rev-vdW-DF2 run on adsorbed cyclo-CH₂CH₂CH₂CHCH on the (110) surface of tungsten finished: shortest bond from adsorbate C to surface W = 2.17 Å, shortest bond from adsorbate H to surface W = 1.96 Å, longest C-H bond length within the adsorbate = 1.18 Å, longest C-C bond length within the adsorbate = 1.55 Å